| formula | symmetry | case | functional | result |
|---|---|---|---|---|
| Mn₂Ni₃ | R3̄m | -1.2% biaxial strain in the (10-10) plane | PBEsol | cell parameter along the c axis 29.68 Å; density ρ 9.330 g/cm3; mean nearest-neighbour distance 2.392 Å; shortest Mn–X distance (X in the first shell) 2.364 Å; distance from manganese to the furthest atom in its first coordination sphere 2.451 Å; strain along the (101̄0) plane normal 0.993 % |
| Fe2WCSn | P4/mmm | - | r2SCAN+rVV10 | net magnetization 0.79 Bohr magnetons per atom |
| CrCl₃ | Pm3̄m | on the lattice of MoCl3 | r2SCAN | mean nearest-neighbour distance 2.387 Å; ⟨d⟩ from the Cr site to its 6 NNs 2.387 Å |
| Ga4AlBAs6 | P3m1 | -2% biaxial strain in the (11-20) plane | HSE06 | calculated band gap 0.65 eV |
| CsAgCdS₂ | P2/c | - | r2SCAN | enthalpy of formation -0.86 eV atom⁻¹ |
| Hf2NbSe3Te3 | P3m1 | -1% biaxial strain in the (0001) plane | r2SCAN+rVV10 | density of states N(E) averaged over approximately E_F ± 0.2 eV 0.406 states/eV per atom; strain energy per atom 2.181 meV atom⁻¹; avg. in-plane stress (+ = tension) -1.326 GPa |
| Sc4Sb2GeP | P-3m1 | - | HSE06 | calculated band gap 0.00 eV |
| Cu4Hg2SiGeS8 | Amm2 | - | r2SCAN | directional harmonic mean hole mass ⟨1/m_h*⟩⁻¹ 0.343 m₀ |
| C₁₀H₁₀O₄Se₂ | P1̄ | - | HSE06+D3 | calculated band gap 3.83 eV |
| Ir₇Co | Fm3̄m | - | LDA (VWN) | calculated band gap 0.00 eV |
| RbNaZnSe₂ | C2/c | - | PBEsol | enthalpy of formation -0.95 eV atom⁻¹ |
| CsB₃S₅ | P1 | - | DD-r2SCANH | calculated band gap 4.45 eV |